Calculated properties

ZrNi4Zn (F-43m) / DFT-PBEsol / volume 12.4 Å³ per atom
TaVO$_{5}$ (Pm), at 3 GPa / DFT-PBE / hole mass (harmonic mean over directions) 1.914 m_e
ordered Hf$_{0.5}$Ti$_{0.5}$Mo (P2/m), at 3 GPa / DFT-PBEsol / longest distance from Hf to its first shell of neighbours 3.205 Å / change in volume -1.603 %
ordered ZnS$_{0.6}$Se$_{0.4}$ (Cm), +2% uniaxial strain along [001] / DFT-PBE / theoretical smallest direct gap 1.439 eV